[PBEsol] Hf (P6₃/mmc), [10-10] tensile deformation with full transverse and shear relaxation (remark: not checked against measurements; in r2SCAN an instability sets in before the peak): engineering tensile strain at peak stress = 22.5 %
[r2SCAN] Al3 Sc1 (Pm-3m), L12, pulled along [221], free to relax laterally and in shear (remark: not checked against measurements): engineering tensile strain at peak stress = 17.5 %